{"compound": "the reaction Ru(EtCp)* → Ru* + (EtCp)* on Ru(0001)", "method": "rev-vdW-DF2", "remark": "this method puts whole depositions too far uphill", "energy change of the surface reaction, each species adsorbed on its own [eV]": -0.01}
{"compound": "step with initial state CN* and final state C* + N* on Mo (110)", "method": "RPBE//rev-vdW-DF2", "remark": "not checked against measurements", "energy change of the surface reaction, each species adsorbed on its own [eV]": -0.43}
{"compound": "a-SiO2 (4.1 OH/nm²)", "system": "reaction C4H10O3P* + H2O → BuPO3H2 + OH* at a full inhibitor layer of butylphosphonic acid (bound by BuPO3H2 + OH* → PC4H10O3* + H2O; 3.4 per nm²), cell footprint 1.45 nm²", "method": "optB88-vdW//r2SCAN+rVV10", "remark": "r2SCAN+rVV10 missed its lab check on layers' densities and losses; one patch of a glass that a learned potential made; the slab has a lower form", "energy of the adsorbed products relative to the separated reactants [eV]": -0.50, "ΔE_r for non-interacting reactants going to non-interacting products [eV]": 0.79, "desorption energy of the gaseous by-product [eV]": 1.29}
{"compound": "scission of surface-bound CHCCCH2CHCO into surface-bound CHCH2CCCH and CO on Rh(211)", "method": "optB88-vdW//rev-vdW-DF2", "remark": "not checked against measurements", "energy change of the surface reaction, each species adsorbed on its own [eV]": -0.59}